With r2SCAN+rVV10, we obtain for a V<sub>C</sub><sup>0</sup> center (next to 2 C) in monoclinic YC<sub>2</sub> [C2/m, No. 12] (24-atom supercell, Y-rich conditions) an energy of formation of 0.8 eV.

With r2SCAN, we obtain for a C<sub>i</sub><sup>0</sup> center in hexagonal HfSc<sub>2</sub>B<sub>6</sub> [P6/mmm, No. 191] (27-atom supercell, elemental reference states) an energy of formation of 3.4 eV.

With LDA, we obtain for a Sn<sub>Ga</sub><sup>0</sup> center in hexagonal SnGaZr<sub>4</sub>C<sub>2</sub> [P-6m2, No. 187] (32-atom supercell, elemental reference states) (remark: doubtful: it includes the strain energy of another functional's geometry) an energy of formation of -0.6 eV.

With r2SCAN+rVV10, we obtain for a V<sub>Ag</sub><sup>0</sup> center in trigonal AgNi<sub>2</sub>Te<sub>3</sub> [P-3m1, No. 164] (36-atom supercell, elemental reference states) an energy of formation of 0.4 eV.

Calculations on a neutral O vacancy (next to 3 Al) in In3AlO6 [P-6m2] (30-atom cell, from the pure elements) with r2SCAN yield an energy of formation of 6.1 eV.

Calculations on a Hf<sub>Ga</sub><sup>0</sup> center (next to 4 Ga, 2 Hf and 6 Ti) in orthorhombic Ga<sub>6</sub>Ti<sub>5</sub>Hf [Immm, No. 71] (36-atom supercell, elemental reference states) with PBEsol yield an energy of formation of 1.6 eV.

Calculations on a C<sub>i</sub><sup>0</sup> center in tetragonal Sn<sub>4</sub>AuNi [P4/mmm, No. 123] (24-atom supercell, elemental reference states) with BEEF-vdW (remark: doubtful: it includes the strain energy of another functional's geometry) yield an energy of formation of 3.5 eV.

Calculations on a neutral Au-on-Sn antisite (8-fold site) in Ca3Au8Sn3 [P-1] (28-atom cell, from the pure elements) with r2SCAN+SOC (remark: doubtful: it includes the strain energy of another functional's geometry) yield an energy of formation of 0.2 eV.

Calculations on an Ir<sub>Pt</sub><sup>0</sup> center in cubic Pt<sub>3</sub>Ir [Pm-3m, No. 221] (32-atom supercell, Ir-rich conditions) with HSE06 (remark: doubtful: it includes the strain energy of another functional's geometry) yield an energy of formation of 0.2 eV.

With r2SCAN, we obtain for a N<sub>i</sub><sup>0</sup> center in hexagonal InPdTi [P6<sub>3</sub>/mmc, No. 194] (36-atom supercell, elemental reference states) an energy of formation of 0.0 eV.

Calculations on a H<sub>i</sub><sup>0</sup> center in hexagonal Pd<sub>6</sub>YCa [P-6m2, No. 187] (24-atom supercell, elemental reference states) with PET-MAD-S 1.6 (machine-learned potential) yield an energy of formation of -0.3 eV.

Calculations on a V<sub>O</sub><sup>0</sup> center (site 1 of 2) in tetragonal Cr<sub>4</sub>KO<sub>8</sub> [I4/m, No. 87] (26-atom supercell, elemental reference states) with r2SCAN+rVV10 (remark: doubtful: it includes the strain energy of another functional's geometry) yield an energy of formation of 4.0 eV.

Calculations on an In<sub>Zr</sub><sup>0</sup> center in orthorhombic InZrSb<sub>2</sub> [Amm2, No. 38] (24-atom supercell, elemental reference states) with PBEsol yield an energy of formation of 2.4 eV.

With LDA, we obtain for a V<sub>Pd</sub><sup>0</sup> center in tetragonal GaPd<sub>2</sub>MgSr [I-4m2, No. 119] (25-atom supercell, elemental reference states) (remark: doubtful: it includes the strain energy of another functional's geometry) an energy of formation of 1.6 eV.

Calculations on a V<sub>Fe</sub><sup>0</sup> center (site 1 of 3) in orthorhombic Ni<sub>4</sub>Pt<sub>3</sub>Fe<sub>4</sub>Mn [Pmmm, No. 47] (48-atom supercell, elemental reference states) with PBEsol yield an energy of formation of 1.5 eV.

Calculations on a V<sub>Ga</sub><sup>0</sup> center (6-fold site) in monoclinic Ga<sub>3</sub>Pd<sub>2</sub>Y<sub>2</sub> [C2/m, No. 12] (28-atom supercell, elemental reference states) with PET-OMat-S (machine-learned potential) yield an energy of formation of 1.6 eV.

With PBEsol, we obtain for a H<sub>i</sub><sup>0</sup> center in cubic CoBaKH<sub>6</sub> [F-43m, No. 216] (36-atom supercell, elemental reference states) (remark: doubtful) an energy of formation of 1.0 eV.

With PET-OMat-S (machine-learned potential), we obtain for a H<sub>i</sub><sup>0</sup> center in monoclinic Y<sub>2</sub>Mg<sub>3</sub>Si<sub>3</sub>N<sub>8</sub> [Pm, No. 6] (32-atom supercell, elemental reference states) an energy of formation of -0.4 eV.

With OFR2, we obtain for a B<sub>i</sub><sup>0</sup> center in monoclinic SnIr<sub>6</sub>Sc<sub>5</sub> [C2/m, No. 12] (24-atom supercell, elemental reference states) (remark: doubtful: it includes the strain energy of another functional's geometry) an energy of formation of 1.8 eV.

Calculations on a V<sub>Nb</sub><sup>0</sup> center in tetragonal Cu<sub>4</sub>Nb<sub>4</sub>TaSi<sub>4</sub> [I4/m, No. 87] (26-atom supercell, elemental reference states) with HSE06 (remark: doubtful: it includes the strain energy of another functional's geometry) yield an energy of formation of 4.1 eV.

With r2SCAN+SOC, we obtain for a V<sub>Ti</sub><sup>0</sup> center (site 2 of 2) in rhombohedral Nb<sub>2</sub>WTi<sub>2</sub>C<sub>5</sub> [R3m, No. 160] (40-atom supercell, elemental reference states) (remark: doubtful: it includes the strain energy of another functional's geometry) an energy of formation of 6.8 eV.

Calculations on a V<sub>Hf</sub><sup>0</sup> center (site 2 of 2) in rhombohedral InHf<sub>2</sub>N [R3m, No. 160] (28-atom supercell, elemental reference states) with r2SCAN yield an energy of formation of 2.5 eV.

With SCAN, we obtain for a Si<sub>Rh</sub><sup>0</sup> center (next to 6 Rh, 2 Si and 4 Ti) in orthorhombic Rh<sub>5</sub>Ti<sub>2</sub>Si [Pbam, No. 55] (32-atom supercell, elemental reference states) (remark: doubtful: it includes the strain energy of another functional's geometry) an energy of formation of 1.0 eV.

Calculations on a V<sub>Pt</sub><sup>0</sup> center in tetragonal Ga<sub>6</sub>PtSr [P4/mmm, No. 123] (32-atom supercell, elemental reference states) with WC (remark: doubtful: it includes the strain energy of another functional's geometry) yield an energy of formation of 2.5 eV.

With PBEsol, we obtain for a neutral Sc vacancy in ScBi3O6 [P21/c] (40-atom cell, from the pure elements) an energy of formation of 10.1 eV.

With LDA, we obtain for a neutral Bi vacancy in LaNiBi [F-43m] (24-atom cell, from the pure elements) (remark: doubtful: it includes the strain energy of another functional's geometry) an energy of formation of 3.8 eV.

Calculations on a V<sub>O</sub><sup>0</sup> center (site 3 of 4) in triclinic HFeO<sub>2</sub> [P1, No. 1] (32-atom supercell, elemental reference states) with rVV10 yield an energy of formation of 3.7 eV.

Calculations on a neutral Mg-on-Cd antisite in MgCdZnS3 [Cm] (36-atom cell, from the pure elements) with r2SCAN+rVV10 yield an energy of formation of -1.7 eV.

With PET-MAD-S 1.6 (machine-learned potential), we obtain for a V<sub>W</sub><sup>0</sup> center (site 3 of 4) in triclinic WTa [P-1, No. 2] (32-atom supercell, W-rich conditions) an energy of formation of 3.2 eV.

With r2SCAN+SOC, we obtain for a neutral Bi vacancy (site 1 of 3) in Ba2YAg3Bi4 [P-4m2] (30-atom cell, from the pure elements) (remark: doubtful: it includes the strain energy of another functional's geometry) an energy of formation of 0.8 eV.

Calculations on a V<sub>P</sub><sup>0</sup> center (site 1 of 3) in rhombohedral Al<sub>4</sub>B<sub>3</sub>P<sub>3</sub>As<sub>4</sub> [R3m, No. 160] (56-atom supercell, elemental reference states) with BEEF-vdW (remark: doubtful: it includes the strain energy of another functional's geometry) yield an energy of formation of 3.4 eV.

With r2SCAN, we obtain for a V<sub>Al</sub><sup>0</sup> center (next to 8 Al, 3 Mo and 1 Ta) in monoclinic Al<sub>9</sub>MoNbTa [Cm, No. 8] (36-atom supercell, elemental reference states) an energy of formation of 1.5 eV.